Calculated properties

Crystal; Symmetry; Functional; Remark; Result; experiment
β-copper(I) antimonide; -; the RPA on formation and cohesion (on PBEsol's orbitals); -; "RPA energy of formation ΔEf 0.13 eV atom⁻¹; atomisation energy per atom within the random phase approximation (RPA) 2.97 eV atom⁻¹"; Cu3Sb (phase not stated): formation enthalpy = -2.5 kcal/mol (298 K)
B82-Zr2Al; P63/mmc; the RPA on formation and cohesion (on PBEsol's orbitals); from hcp Zr; RPA energy of formation ΔEf -0.38 eV atom⁻¹; -
cubic ruthenium ditelluride; -; the RPA on formation and cohesion (on PBEsol's orbitals); -; "RPA energy of formation ΔEf -0.41 eV atom⁻¹; atomisation energy per atom within the random phase approximation (RPA) 4.01 eV atom⁻¹"; formation enthalpy = -179 kJ/mol (pyrite type, 298 K)
β-palladium monohydride; -; the RPA on formation and cohesion (on PBE's orbitals); -; "RPA energy of formation ΔEf 0.00 eV atom⁻¹; atomisation energy per atom within the random phase approximation (RPA) 2.94 eV atom⁻¹"; cohesive energy = 3.29 eV per atom
Cu3TlS8; No. 148; the RPA on formation and cohesion (on PBEsol's orbitals); -; "RPA energy of formation ΔEf -0.13 eV atom⁻¹; atomisation energy per atom within the random phase approximation (RPA) 2.90 eV atom⁻¹"; -
NiLi2Si3; No. 194; the RPA on formation and cohesion (on PBEsol's orbitals); -; RPA energy of formation ΔEf -0.28 eV atom⁻¹; -
Ca2RuH6; Fm-3m; the RPA on formation and cohesion (on PBE's orbitals); -; "RPA energy of formation ΔEf -0.62 eV atom⁻¹; atomisation energy per atom within the random phase approximation (RPA) 3.24 eV atom⁻¹"; -
Rh2TiSc; No. 139; the RPA on formation and cohesion (on PBEsol's orbitals); from hcp Ti; RPA energy of formation ΔEf -0.87 eV atom⁻¹; -
ScGe (scandium monogermanide); No. 63; the RPA on formation and cohesion (on PBEsol's orbitals); -; "RPA energy of formation ΔEf -0.85 eV atom⁻¹; atomisation energy per atom within the random phase approximation (RPA) 4.50 eV atom⁻¹"; -
NaLi2As; P-3m1; the RPA on formation and cohesion (on PBEsol's orbitals); -; "RPA energy of formation ΔEf -0.70 eV atom⁻¹; atomisation energy per atom within the random phase approximation (RPA) 2.39 eV atom⁻¹"; -
ZnZr2; No. 139; the RPA on formation and cohesion (on PBEsol's orbitals); from hcp Zr; RPA energy of formation ΔEf -0.19 eV atom⁻¹; -
LaPt2Ge2; P4/nmm; the RPA on formation and cohesion (on PBEsol's orbitals); -; RPA energy of formation ΔEf -0.97 eV atom⁻¹; -
rock-salt nickel monohydride; -; the RPA on formation and cohesion (on PBE's orbitals); -; "RPA energy of formation ΔEf 0.06 eV atom⁻¹; atomisation energy per atom within the random phase approximation (RPA) 3.09 eV atom⁻¹"; formation enthalpy = -4.4 kJ/mol
Pt2ZrSi; Cmcm; the RPA on formation and cohesion (on PBEsol's orbitals); from hcp Zr; RPA energy of formation ΔEf -1.09 eV atom⁻¹; -
cubic rhodium monosilicide; No. 198; the RPA on formation and cohesion (on PBEsol's orbitals); -; "RPA energy of formation ΔEf -0.76 eV atom⁻¹; atomisation energy per atom within the random phase approximation (RPA) 5.63 eV atom⁻¹"; formation enthalpy = -122.17 kJ/mol, or -0.63312 eV/atom
pyrite copper disulphide; -; the RPA on formation and cohesion (on PBEsol's orbitals); -; "RPA energy of formation ΔEf -0.16 eV atom⁻¹; atomisation energy per atom within the random phase approximation (RPA) 3.02 eV atom⁻¹"; -
L10 CdPt; -; the RPA on formation and cohesion (on PBEsol's orbitals); -; RPA energy of formation ΔEf -0.39 eV atom⁻¹; -
CsAlF4 (caesium tetrafluoroaluminate); No. 123; the RPA on formation and cohesion (on PBEsol's orbitals); -; "RPA energy of formation ΔEf -3.57 eV atom⁻¹; atomisation energy per atom within the random phase approximation (RPA) 4.61 eV atom⁻¹"; -
L12 ZrIr3; Pm-3m; the RPA on formation and cohesion (on PBE's orbitals); -; "RPA energy of formation ΔEf -0.79 eV atom⁻¹; atomisation energy per atom within the random phase approximation (RPA) 7.49 eV atom⁻¹"; -
alpha-sodium hexafluoroarsenate(V); -; the RPA on formation and cohesion (on PBEsol's orbitals); from grey As; RPA energy of formation ΔEf -2.50 eV atom⁻¹; -
SrNaSb; No. 189; the RPA on formation and cohesion (on PBEsol's orbitals); -; "RPA energy of formation ΔEf -0.97 eV atom⁻¹; atomisation energy per atom within the random phase approximation (RPA) 2.71 eV atom⁻¹"; -
PtLaSb; No. 216; the RPA on formation and cohesion (on PBEsol's orbitals); -; RPA energy of formation ΔEf -1.22 eV atom⁻¹; -
SrTl; Pm-3m; the RPA on formation and cohesion (on PBEsol's orbitals); -; "RPA energy of formation ΔEf -0.46 eV atom⁻¹; atomisation energy per atom within the random phase approximation (RPA) 2.28 eV atom⁻¹"; -
CsSrCl3; Cmcm; the RPA on formation and cohesion (on PBEsol's orbitals); -; "RPA energy of formation ΔEf -2.60 eV atom⁻¹; atomisation energy per atom within the random phase approximation (RPA) 3.66 eV atom⁻¹"; -